First-principles data

chlorinated monoclinic HfO2(-111), with 2.3 terminal Cl and 6.9 bridging Cl per nm², reaction Cl* + Hf(NEtMe)4 → NEtMe* + HfCl(NEtMe)3 (Hf(NEtMe)4 = tetrakis(ethylmethylamido)hafnium), 1.31 nm² cell, gas at 10 Pa by transition-state theory on HSE06-D3(BJ)//r2SCAN+rVV10 (remark: not checked against measurements; includes the strain of a crowded layer) -> Arrhenius activation energy of desorption of the gaseous product (250 °C) 0.88 eV, log10 of the rate constant of desorption of the gaseous product in s⁻¹ (250 °C) 8.9